{"compound": "Rb₂PtC₆N₆", "space_group": "P3̄1m", "method": "PBEsol", "calculated density [g/cc]": 2.493, "⟨dNN⟩ [Å]": 1.466, "unit cell dimension a [Å]": 7.728, "cell parameter along the c axis [Å]": 6.726, "avg. NN distance at the Rb site (6 neighbors) [Å]": 2.989}